Simulation summary

crystal & case & theory & remark & result \\
\hline
the aqueous cleavage of the Si-Si bond of SiF3-SiH(SiH3)2 (a cluster model of silicon) by OH⁻ & 3 further explicit waters, etchant at 1 mol/L, associative path & PBE0-D3(BJ)/SMD//B3LYP-D4 & this method missed its lab check; no saddle was found, so a constrained structure stands in for it & free energy of TS1 (Si–O formation with H transfer) relative to the isolated reactants at 25 °C 37.2 kJ mol⁻¹ \\
oxidation of the Ge–H bond in the Ge cluster model Ge(GeH3)(OH)2-H by H2O2 in aqueous solution & 3 extra explicit H2O, [etchant] = 1 M, multistep oxidation pathway & r2SCAN-D4/SMD//B3LYP-D4 & this method missed its lab check; in ωB97M-V/SMD it lies below a neighboring minimum, so is no barrier from that side & G_rel of the 1st TS (Ge–O formation with 2-fold H transfer, 25 °C, separated reactants as reference) 63.1 kJ mol⁻¹ \\
Si-H bond scission in SiF3-H by OH⁻ with N(CH3)4⁺ in water & 3 extra explicit H2O, [preassociated etchant] = 1 M, associative mechanism & ωB97M-V/C-PCM//B3LYP-D4 & this method missed its lab check; no saddle was found, so a constrained structure stands in for it & activation free energy from the separated reactants to the first transition state (Si–O bond formation) at 25 °C 28.2 kJ mol⁻¹ \\
Si(OSiH3)(OH)2–OH + H2O (aqueous Si–O cleavage assisted by H3PO4, SiO2 cluster model) & explicit solvation by 3 further H2O, 1 mol dm⁻³ etchant, by an associative mechanism & r2SCAN-D4/SMD//B3LYP-D4 & this method missed its lab check; in ωB97M-V/SMD it lies below a neighboring minimum, so is no barrier from that side & free energy of TS1 (Si–O formation with H transfer) relative to the isolated reactants at 25 °C 59.2 kJ mol⁻¹; free energy of the second transition state (Si–O bond breaking and 2 hydrogen transfers) with respect to the isolated reactants at 25 °C 66.5 kJ mol⁻¹ \\